With DFT (r2SCAN), we obtain for an O atom (bonded to 2 In and 1 Ga; 3.99 Å from the defect) at an O vacancy (charge +2; the missing O was bonded to 3 In and 1 Ga; nearest metals In at 2.2 Å, Ga at 2.2 Å, In at 2.3 Å, In at 2.5 Å and In at 3.3 Å) in amorphous indium-gallium oxide (3:1 In:Ga) (remark: such values missed their lab check; a learned potential made the glass; the structure isn't a minimum in HSE06) a C_Q(¹⁷O) of 3.73 MHz and a η (EFG) of 0.68.
With r²SCAN with semicore states, we obtain for an O atom (bonded to 4 Zn at 1.93 to 2.04 Å) in amorphous indium-zinc oxide (1:5 In:Zn) (no defects, quench #3) (remark: such values missed their lab check; a learned potential made the glass) a C_Q(¹⁷O) of 1.73 MHz.
With r²SCAN with semicore states, we obtain for an O atom (bonded to 2 Ga and 1 Zn at 1.81 to 2.03 Å) in amorphous gallium-zinc oxide (2:1 Ga:Zn) (no defects, quench #4) (remark: such values missed their lab check; a learned potential made the glass) a C_Q(¹⁷O) of 4.95 MHz.
Calculations on an O atom (bonded to 3 In and 1 Ga; 3.54 Å from the defect) at an O vacancy holding one H (charge +1; as H on metal; the missing O was bonded to 3 In and 1 Ga; nearest metals In at 2.1 Å, In at 2.3 Å, In at 2.3 Å, Ga at 2.4 Å and Ga at 3.7 Å) in a-In–Ga–Zn–O with cation ratio In:Ga:Zn = 3:2:1 with LAK on r²SCAN geometries (remark: such values missed their lab check; a learned potential made the glass) yield a C_Q(¹⁷O) of 4.53 MHz.
With HSE06 on r²SCAN geometries, we obtain for an O atom (bonded to 1 In and 3 Zn; 2.91 Å from the defect) at an O vacancy holding one H (charge -1; as H on metal; the missing O was bonded to 1 Ga and 2 Zn; nearest metals Zn at 1.2 Å, Zn at 1.8 Å, Ga at 1.9 Å, Zn at 3.3 Å and Ga at 3.8 Å) in low-density a-InGaZnO$_4$ (ρ = 5.53 g/cm³) (remark: such values missed their lab check; a learned potential made the glass; it may ionize in a larger cell; metals trap two of the electrons, and in HSE06 such forms are almost never as stable as charge +1) a C_Q(¹⁷O) of 1.79 MHz.
Calculations on an O atom (bonded to 1 In and 2 Ga; 2.96 Å from the defect) at interstitial H (charge +1; as a hydroxyl; nearest metals Ga at 2.2 Å, Zn at 2.4 Å, Ga at 2.7 Å, In at 2.8 Å and In at 2.9 Å) in a-In–Ga–Zn–O with cation ratio In:Ga:Zn = 1:4:1 with HSE06 on r²SCAN geometries (remark: such values missed their lab check; a learned potential made the glass) yield a C_Q(¹⁷O) of 5.18 MHz.
With LAK on r²SCAN geometries, we obtain for an O atom (bonded to 2 Ga and 2 Zn at 1.88 to 2.08 Å) in amorphous gallium-zinc oxide (1:2 Ga:Zn) (no defects, quench #6) (remark: such values missed their lab check; a learned potential made the glass) a C_Q(¹⁷O) of -2.04 MHz.
Calculations on an O atom (bonded to 1 In and 2 Ga; 2.32 Å from the defect) at interstitial H (charge -1; as H on metal; nearest metals Ga at 1.6 Å, Ga at 1.8 Å, Ga at 2.9 Å, Ga at 3.1 Å and In at 3.2 Å) in amorphous indium-gallium oxide (1:2 In:Ga) with HSE06 on r²SCAN geometries (remark: such values missed their lab check; a learned potential made the glass; usually not the lowest form at this charge; includes a lasting rearrangement of the glass) yield a C_Q(¹⁷O) of 6.06 MHz.